First-principles data

LAK on r²SCAN geometries predicts that a Ga atom (bonded to 5 O; to 4 O without the defect; 3.17 Å from the defect) at an O vacancy (charge 0; the missing O was bonded to 2 Ga and 1 Zn; nearest metals Ga at 1.1 Å, Zn at 2.1 Å, Ga at 2.8 Å, Ga at 3.0 Å and Ga at 3.2 Å) in amorphous InGaZnO4 (a-InGaZnO4) (remark: such values missed their lab check; a learned potential made the glass) has a quadrupole coupling C_Q of ⁷¹Ga of -12.4 MHz.